| Formula | Space group | Case | Functional | Remark | Result |
|---|---|---|---|---|---|
| WMoS4 | P-6m2 | -3% biaxial strain in the (0001) plane | optB88-vdW | - | m$_{e}$* 0.46 mₑ |
| Ta$_{3}$CoNi$_{2}$C | Fd$\bar{3}$m, no. 227 | - | PBE | - | V/N 13.0 Å^3/atom |
| Bi$_{2}$TeI | R$\bar{3}$m, no. 166 | - | CHGNet 0.3.0+D3(BJ) (machine-learned potential) | - | V/N 35.8 Å^3/atom |
| LiMg$_{7}$ | P$\bar{6}$m2, no. 187 | -0.5% biaxial strain in the (0001) plane | MEAM (force field) | - | softest optical mode frequency at q = 0 (negative if unstable) 107.2 cm^-1 |
| CdSnO2 | P21/m | at 4 GPa | optB88-vdW | - | calculated minimum direct band gap 0.936 eV |
| Si$_{3}$Ge$_{2}$Sn | Imm2, no. 44 | - | LDA | doubtful: the gap is so narrow that the bands may be crossed or inverted | calculated electronic band gap 0.08 eV |
| Ta$_{2}$NbWO$_{8}$ | C2/m, no. 12 | -2.4% biaxial strain in the (001) plane | PBE | - | maximum distance from Nb to its first-shell neighbors 2.091 angstrom; out-of-plane strain ε$_{⊥}$ for the (001) orientation 2.708 % |
| SnO2 | - | sheet, on the lattice of PtO2 | HSE06 | - | calculated electronic band gap 4.84 eV |